Simulation summary

Calculations on BaCa2Sn [Cmcm] with PET-OMat-S (machine-learned potential) yield a G$_{H}$ of 12.70 GPa, an isotropic Young's modulus in the Voigt–Reuss–Hill (VRH) scheme of 31.76 GPa, a ν$_{H}$ of 0.250, a polycrystalline longitudinal sound velocity of 3.317 km s⁻¹, a S-wave velocity of the polycrystalline material of 1.915 km s⁻¹ and a Debye characteristic temperature from elastic data of 184.6 K.

With LDA, we obtain for a 2D form of BiSbSe$_{2}$Te [#160] (1 layer) a cleaving energy of 0.42 J/m².

With LDA, we obtain for ordered In$_{0.6}$Ga$_{0.4}$P$_{0.4}$Sb$_{0.6}$ [#5] a calculated energy gap between occupied and unoccupied states of 0.068 eV.

Calculations on Y$_{2}$ZrIr$_{3}$ [#194] with HSE yield a calculated VBM–CBM gap of 0.00 eV.

With GGA-PBEsol, we obtain for a copper substitutional on germanium (CuGe) in tungsten digermanide [#139] (1 in 18) a density of states within about 0.4 eV of the Fermi energy of 0.324 states/eV per atom.

Calculations on Co$_{8}$CuIrAl$_{10}$ [#10] with MS1 (remark: doubtful: it includes the strain energy of another functional's geometry) yield an excess enthalpy over a mechanical mixture of R$\bar{3}$m Co$_{4}$CuAl$_{5}$ and R$\bar{3}$m Co$_{4}$IrAl$_{5}$ of -4.969 meV per atom.

With GGA-PBEsol, we obtain for the neutral lanthanum vacancy (VLa) (site 1 of 7) in La$_{13}$Zn$_{2}$ [#2] (30-atom cell, La-rich) a ΔE$_{f}$ of 1.52 eV.

Calculations on a (110)-oriented film of Mg$_{4}$In$_{3}$Ga$_{2}$ (about 8 Å thick (on the ordered crystal's own axes), with Cd for the outermost In) with GGA-PBEsol yield an electron work function of 3.76 eV.

Calculations on Ta$_{3}$Pd [#65] with r²SCAN+SOC yield a volume per atom of 17.1 Å^3/atom.

Calculations on Np$_{4}$SO$_{3}$ [#221] with GGA-PBEsol yield a polycrystalline longitudinal sound velocity of 4.504 km s⁻¹, a S-wave velocity of the polycrystalline material of 2.551 km s⁻¹ and a Debye characteristic temperature from elastic data of 340.5 K.

Calculations on the (010) surface of Y2Cu2O5 [C2/m] (5.8 Å film) with MS-B86bl (remark: doubtful: it includes the strain energy of another functional's geometry) yield a surface energy γ of 1.00 J/m².

Calculations on the In$_{10}$Sn$_{4}$Bi (100) surface [#87] (11.2 Å film) with GGA-PBEsol (remark: doubtful) yield a density of states within about 0.2 eV of the Fermi energy of 0.330 states/eV per atom.

With r²SCAN, we obtain for a magnesium substitutional on tin (MgSn) in Heusler MnCo$_{2}$Sn (1 in 8) a unit cell dimension a of 5.935 Å, a mean distance between the dopant and its 8 nearest neighbours of 2.560 Å and a change in cell volume per atom of -0.788 %.

With HISS, we obtain for the (10-10) surface of GdPt2In [P63/mmc] (3.9 Å film) (remark: doubtful) an electron work function of 3.63 eV.

Calculations on TaW3S5Te3 [Pm] with r²SCAN+rVV10 yield a density of states within about 0.4 eV of the Fermi energy of 0.367 states/eV per atom.

Calculations on the Pb$_{4}$CdTe$_{5}$ (100) surface [#12] (15.4 Å film) with MACE-MPA-0 (machine-learned potential) yield a surface energy γ of 0.26 J/m².

With r²SCAN, we obtain for the Li$_{2}$PtAl (110) surface [#216] (6.4 Å film) a density of states within about 0.2 eV of the Fermi energy of 0.391 states/eV per atom.

Calculations on the neutral iodine vacancy (VI) in lithium iodate [#143] (30-atom cell) with r²SCAN yield an average outward displacement of the defect's nearest neighbors of 0.278 Å and a maximum atomic displacement in the host lattice of 1.265 Å.

Calculations on the neutral tantalum vacancy (VTa) in TaW$_{4}$N$_{5}$ [#187] (40-atom cell, from the pure elements) with r²SCAN+SOC (remark: doubtful: it includes the strain energy of another functional's geometry) yield a ΔE$_{f}$ of 0.30 eV.

With HSE, we obtain for the YAgAl$_{4}$Ge$_{2}$ (11$\bar{2}$0) surface [#166] (6.3 Å film) (remark: doubtful) a CBM depth below vacuum of 3.90 eV.

Calculations on Zn substituting for Mg in Ba2MgRuO6 [Fm-3m] (1 in 4) with r²SCAN (remark: not the ground state) yield a unit cell dimension a of 8.059 Å, a mean distance between the dopant and its 6 nearest neighbours of 2.102 Å and a change in cell volume per atom of 0.131 %.

Calculations on a (010)-oriented film of RuSnSe (about 9 Å thick (on the ordered crystal's own axes)) with LDA yield a density of states within about 0.2 eV of the Fermi energy of 0.649 states/eV per atom.

Calculations on the Sc$_{4}$CS$_{3}$ (100) surface [#139] (12.6 Å film) with HISS yield an electron work function of 2.46 eV.

With LDA, we obtain for Tl3In2I5 [C2/m] a calculated lowest direct band-gap energy E$_{dir}$ of 1.620 eV.